| Formula | Symmetry | System | Method | Remark | Electron effective mass [electron masses] | measured |
|---|---|---|---|---|---|---|
| ordered Cd$_{0.5}$Zn$_{0.5}$Se | P3m1 | under 6 GPa pressure | r2SCAN+SOC | - | 0.12 | - |
| ordered In$_{0.4}$Ga$_{0.6}$P | C2 | using the In$_{2}$Ga$_{3}$As$_{5}$ cell parameters | PBE+D3 | doubtful: the gap is so narrow that the bands may be inverted | 0.02 | - |
| TlBr | Cmcm | - | r2SCAN meta-GGA | doubtful | 0.29 | TlBr (cubic, Pm-3m): electron mass 0.5 m_e (polaron) |
| ordered AlAs$_{0.25}$Sb$_{0.75}$ | Cm | (010) in-plane biaxial strain of -0.75% | DFT (PBE) | - | 0.11 | - |
| titanium orthosilicate | Cmmm | - | revPBE | - | 0.83 | - |
| PbMg$_{2}$Se$_{2}$S | Cmc2$_{1}$ | - | optB88-vdW | - | 0.97 | - |
| Bi5SbSe9 | - | sheet | DFT (PBE) | - | 0.12 | - |
| Al5PAs2Sb2 | Cm | - | PBE+D3(BJ) | - | 0.36 | - |
| 3C-silicon carbide | - | uniaxially strained by -1% along [001] | PBE+D3(BJ) | doubtful: the result may have an error that comes from the set-up or the analysis | 0.30 | unstrained SiC (zincblende, F-43m): electron mass 0.31 m_e |
| CuLiS | P6$_{3}$/mmc | (0001) in-plane biaxial strain of +2% | DFT (PBEsol) | - | 0.13 | - |
| BaGeO$_{2}$ | - | 2D form | WC | doubtful: the pseudopotential, basis or grid may have caused an error | 1.35 | - |
| alpha-lithium aluminum oxide | - | under 12 GPa pressure | DFT (PBE) | - | 0.55 | - |
| Mg$_{4}$Pb$_{4}$S$_{7}$Se | Cm | (100) in-plane biaxial strain of +1% | WC | - | 0.55 | - |
| AgLiGeS$_{3}$ | P2$_{1}$ | - | r2SCAN+D3(BJ) | - | 0.38 | - |
| TiZrHf$_{2}$O$_{8}$ | Cmm2 | uniaxially strained by -2% along [100] | DFT (PBE) | doubtful | 1.57 | - |
| Sr$_{2}$GeTiO$_{6}$ | P$\bar{3}$m1 | - | DFT (PBEsol) | doubtful | 1.70 | - |
| Cd2Zn2S3Se | P3m1 | +3.6% uniaxial strain along [1-100], other dimensions held | PBE+D3 | - | 0.12 | - |
| ordered Cd$_{0.25}$Zn$_{0.75}$O | Pm | - | DFT-LDA | doubtful: the gap is so narrow that the bands may be inverted | 0.06 | - |
| Ga$_{5}$In$_{3}$Se$_{6}$S$_{2}$ | P3m1 | (0001) in-plane biaxial strain of +1% | rev-vdW-DF2 | - | 0.09 | - |
| HfSr$_{2}$GeO$_{6}$ | Fm$\bar{3}$m | using the Sr$_{2}$HfSnO$_{6}$ cell parameters | revTPSS | - | 0.33 | - |
| NbLiS$_{3}$ | C2/m | - | DFT (PBEsol) | - | 0.50 | - |
| Au$_{3}$AgO$_{2}$ | R$\bar{3}$m | (0001) in-plane biaxial strain of +0.75% | DFT (PBEsol) | - | 0.72 | - |
| Sn$_{4}$ZnCuO$_{10}$ | Amm2 | - | r2SCAN meta-GGA | - | 0.26 | - |
| Sn$_{2}$SrPbO$_{6}$ | Pmm2 | - | DFT (PBE) | - | 0.23 | - |
| ordered Mg$_{0.25}$Zn$_{0.75}$Se | Pmm2 | - | PBE+D3(BJ) | - | 0.12 | - |
| HfZrO4 | I41/a | +1.6% uniaxial strain along [001] | DFT (PBEsol) | - | 0.85 | - |
| TlAgS | Pnma | - | r2SCAN+SOC | - | 0.34 | - |
| Y3CCl5 | P-62m | - | DFT (PBE) | - | 0.45 | - |
| Ga$_{2}$AlN$_{3}$ | Cc | - | DFT (PBEsol) | - | 0.22 | - |
| ordered Cd$_{0.5}$Zn$_{0.5}$Te | R3m | - | vdW-DF-cx+U | - | 0.08 | - |
| Ga$_{3}$InSe$_{3}$S | P3m1 | under 1 GPa pressure | PBE+D3 | - | 0.11 | - |
| Sc2TaVO8 | I-4 | -3% biaxial strain in the (001) plane | r2SCAN meta-GGA | - | 3.42 | - |